A Cl atom (in Cl3Hf; bonded to Hf; one of 3 alike) of reacted HfCl4 (split into Cl3FHf (with F from the slab, on F) and Cl (on Si)) on Si(100)-(2×1), with one F on each dimer atom (coverage 0.85 per nm²) was studied in r²SCAN on r²SCAN+rVV10 geometries (remark: other products may be lower), where its Bader charge of Cl (ground state) equals -0.57 e, its Bader charge of Cl (with the core hole, counting its charge) equals 0.13 e, its adsorbate's gain of Bader electrons with the core hole (which overstates the charge transfer) equals 0.17 and its range of the initial-state Cl 2p3/2 shifts over the like atoms (highest less lowest) equals 0.15 eV.
the reaction Nb(CH3)2* → Nb(CH2)(CH3)* + H* on Si-terminated NbSi2(10-12) was studied in optB88-vdW//rev-vdW-DF2 (remark: this method puts whole depositions too far uphill; a bond is so stretched that an adsorbate may be little more than its pieces), where its reaction energy (each species adsorbed separately) equals -0.24 eV.
Within optB88-vdW//rev-vdW-DF2, SiH2CH3 on Si-terminated h-MoSi2(10-11) (remark: the same calculation in rev-vdW-DF2 missed its lab check; some starts fell apart, so it may be short-lived) is found to have a formation energy (against CH4(g), SiH4(g) and H2(g)) of -0.59 eV.
A surface Zn atom (bonded to 4 O; 1.6 Å below the adsorbate-free surface's top heavy atom) beside intact adsorbed SiH(NMe2)3 on bare amorphous InGaZnO4 (coverage 0.86 per nm²) was studied in r²SCAN+rVV10 (remark: one small patch, and a learned potential made the glass; at best metastable, as a reacted form is lower; a bond of the surface opens), where its shortest bond length Zn-O equals 1.94 Å and its longest bond length Zn-O equals 2.06 Å.
polar orthorhombic (Pca21) ZrO2 with La on 6.25% of the cation sites and compensating vacancies on 1.56% of the O sites ((111) film at -3% biaxial strain, one quasi-random Zr30La2O63 cell, single domain, axis 1 the long one and 3 along the polarization as counted from fluorite) was studied in r²SCAN+rVV10 (remark: not checked against measurements), where its elastic constant C44 equals 74 GPa, its elastic constant C55 equals 68 GPa and its elastic constant C66 equals 101 GPa.
Within HSE06 ΔSCF on r²SCAN+rVV10 geometries, a Sn atom (in a molecule with no bond to the surface; bonded to 4 N) of intact adsorbed Sn(NMe2)4 on α-cristobalite SiO2(101) with 4.9 single silanols per nm² (coverage 0.61 per nm²) (remark: its lab check passed, but had no case like this; its calibration, in a metal, may not carry over) is found to have a core-level Sn 3d5/2 binding energy (from the vacuum level of the adsorbate-free surface, calibrated to one measured line) of 492.87 eV.
One Ne atom in a-SiCN:H (39 at.% H, Si36N22C28H54) (bottleneck of one cell, d(center–nearest atom) = 2.17 Å in the unperturbed host, guest–host d_min = 2.28 Å for Ne···H) was studied in transition-state theory on r²SCAN+rVV10 (remark: not checked against measurements; the glass is a bond-switching model; uncertain by an order of magnitude or more; a real film may be far more permeable), where its log10 of the permeability in mol/(m s Pa) (that cell's, dilute gas, 25 °C) equals -13.7, its log10 of the permeability in mol/(m s Pa) (that cell's, dilute gas, 200 °C) equals -13.5 and its log10 of the permeability in mol/(m s Pa) (that cell's, dilute gas, 400 °C) equals -13.4.
the surface reaction AlH3_ads → AlH2_ads + H_ads on single-crystal Mo(110) was studied in harmonic transition-state theory on r²SCAN+rVV10//rev-vdW-DF2 (remark: the same calculation in rev-vdW-DF2 missed its lab check on barriers), where its log10 of the forward rate constant in s⁻¹ (200 °C) equals 9.9, its log10 of the forward rate constant in s⁻¹ (300 °C) equals 10.4, its log10 of the forward rate constant in s⁻¹ (400 °C) equals 10.7, its log10 of the backward rate constant in s⁻¹ (300 °C, per site at unit coverages) equals 7.4 and its log10 of the reaction probability per collision from the gas (300 °C) equals 0.0.
The F_i–C_O complex in monoclinic HfO2 (charge 0, spin 1/2, on the O site with 3 Hf at a mean 2.08 Å, about C1 symmetry, nucleus: Hf with 7 O at 2.04 to 2.22 Å, 3.29 Å from the atom with the most spin) was studied in PBEsol on HSE06 geometries (remark: a lower, rearranged state exists), where its net spin on the atom (in its Voronoi cell) equals 0.014 electrons.
Within r²SCAN on r²SCAN+rVV10 geometries, an O atom (in MoO2; bonded to Mo) of the adsorbed product of the step MoO2Cl* → MoO2* + Cl* (earlier: MoO2Cl2 dissociates at its bond to Cl) on bare Ru(0001) slab (surface coverage 0.99 nm⁻²) (remark: the product may have lower forms) is found to have a Bader charge of O (ground state) of -0.85 e, a Bader charge of O (with the core hole, counting its charge) of -0.61 e and an adsorbate's gain of Bader electrons with the core hole (which overstates the charge transfer) of 0.95.
The Vac_N–Ti_Si complex in β-Si3N4 [P6_3/m, hexagonal] (charge 0, spin 1/2, on the N site with 3 Si at a mean 1.73 Å, about Cs symmetry, nucleus: Si with 3 N at 1.73 to 1.77 Å, 2.66 Å from the atom with the most spin) was studied in HSE06 (remark: the isotropic part lacks core polarization), where its principal ²⁹Si hyperfine value (smallest in size) equals -103 MHz, its principal ²⁹Si hyperfine value (middle in size) equals -105 MHz and its principal ²⁹Si hyperfine value (largest in size) equals -138 MHz.
ZB Al0.75Sc0.25N:Ca (Ca on 18.8% of cation sites, compensating V_N on 6.25% of N sites) (stress-free, Al27Sc12Ca9N45 SQS supercell, one configuration) was studied in LDA (remark: not checked against measurements), where its lattice constant a equals 4.587 Å.
Within LC-ωPBE-D3(BJ)/SMD//B3LYP-D4, the Si–Si bond-breaking reaction between HF2⁻ and Si(SiH3)(SnH3)(OH)-SiH3, a cluster model for SiGeSn, in water (3 extra explicit H2O, [etchant] = 1 M, associative alternative to the lowest pathway found) (remark: this method missed its lab check; rough, as a constrained structure stands in for a saddle) is found to have a Gibbs energy barrier at 25 °C (largest rise from the reactants or any minimum reached first) of 115.3 kJ/mol.
Within B2GP-PLYP-D3(BJ)//ωB97X-D3(BJ), dissociative electron attachment to gas-phase GeFI2 yielding F⁻ and GeI2 (remark: not checked against measurements) is found to have a thermochemical threshold energy at 0 K of 0.07 eV.
Within ωB97M-V/SMD//B3LYP-D4 with no outer waters, aqueous [Co(C2H4NO2)(H2O)4]⁺ (octahedral, quartet, ligand bound by 1 O on N and 1 carbonyl O, protonated at amide N; ligand, in any protonation state: acetohydroxamate) is found to have a HOMO energy of -8.631 eV, a LUMO energy (may be a diffuse state) of 0.485 eV, a continuum solvation energy of -336.4 kJ/mol and a dipole moment (about the center of mass) of 8.72 D.
Within r²SCAN+rVV10, one N2 molecule in FSG (SiOF) with 7 at.% F (modeled as Si36F8O68) (TS geometry at one supercell's bottleneck, ringed by 8 Si and 8 O atoms and centred 2.42 Å from the nearest atom of the empty host, with a closest N–O contact of 2.73 Å) (remark: the glass is a bond-switching model) is found to have a harmonic wavenumber of the guest with the glass held still (highest mode) of 2490 cm-1, a harmonic wavenumber of the guest with the glass held still (2nd highest mode) of 240 cm-1, a harmonic wavenumber of the guest with the glass held still (3rd highest mode) of 210 cm-1, a harmonic wavenumber of the guest with the glass held still (4th highest mode) of 120 cm-1 and a harmonic wavenumber of the guest with the glass held still (5th highest mode) of 110 cm-1.
the gas-phase dissociative ionization e⁻ + GaF3(NCMe) → GaF3 + MeCN⁺ + 2 e⁻ (NCMe: acetonitrile) was studied in ωB97M-V//ωB97X-D3(BJ) (remark: not checked against measurements), where its thermochemical threshold energy at 0 K equals 13.02 eV.
S on O's site next to interstitial H in β-Ga2O3 [C2/m] (charge +1, at a 3-fold site of O, C1 symmetry, local vibrational mode: the highest of 2, mainly a stretch of O-H) was studied in PBEsol at r²SCAN's lattice (remark: the structure may be metastable in r2SCAN; rough, as the stretch pulls hard on its neighbours), where its harmonic wavenumber equals 3248 cm-1.
Within r²SCAN on r²SCAN+rVV10 geometries, the reaction B-N + H2O → B-OH + H-N of one molecule with one B-N bond in amorphous SiBCN (hydrogen content 8 at.%, cell composition Si28B24N54C8H10) (mean of representative bonds, n = 3) (remark: the same calculation in r2SCAN+rVV10 missed its lab check on reaction energies; the glass is a bond-switching model; this glass's gap and easiest reactions may be those of defects; many such bonds gave no path; at some sites the attacked bond doesn't fully break) is found to have a reaction energy (from the free gas and the empty glass, negative if favourable) of -0.17 eV.
Within optB88-vdW//rev-vdW-DF2, O2(ads) → 2 O(ads) on Ir(111) covered with 2.9 CH2CHCH2 nm⁻² (lateral cell area: 1.03 nm²) (remark: not checked against measurements) is found to have a reaction energy (each species adsorbed separately) of -2.32 eV.
Within r2SCAN, scandium–silicon divacancy in ScSi [Cmcm, orthorhombic] (remark: this method missed its lab check on diffusion in compounds; uses lower magnetic states in which it wasn't relaxed) is found to have an effective formation energy (stoichiometric crystal at 300 °C) of 3.41 eV.
One C atom captured by the Al monovacancy in Al3Ni2 [P-3m1, trigonal] (symmetry-distinct Al site of lowest energy, 4 C–Ni and 1 C–Al contacts) was studied in r²SCAN+rVV10 on rescaled r²SCAN geometries (remark: not checked against measurements), where its binding energy of interstitial C to the vacancy (positive if they attract, without zero-point energy) equals 1.71 eV and its binding energy of interstitial C to the vacancy (positive if they attract, with zero-point energy from r2SCAN) equals 1.77 eV.
zinc substituting for aluminum at the 180-degree domain wall on (21-30) in wurtzite AlN (IDB* structure, kink-kink separation 2.5 cells, kink-mediated wall motion using the existing kinks, defect charge state q = -1, areal density 1/(82 Å²) on the wall) was studied in r²SCAN+rVV10 (remark: not checked against measurements; uncorrected for its images' field, which can attract the wall), where its barrier for the wall to step through the defect (easier direction) equals 0.927 eV, its barrier for the wall to step through the defect (harder direction) equals 0.934 eV, its highest overall climb for the wall to pass the defect (easier direction) equals 1.167 eV and its highest overall climb for the wall to pass the defect (harder direction) equals 1.195 eV.
An In atom (bonded to 5 O at 2.10 to 2.25 Å) in In-Ga-Zn oxide (amorphous, 2:1:2 metal atomic ratio) (undefected host, quenched structure no. 1) was studied in LAK on r²SCAN geometries (remark: such values missed their lab check, which had only other elements; a learned potential made the glass), where its quadrupole coupling C_Q of ¹¹⁵In equals 189 MHz.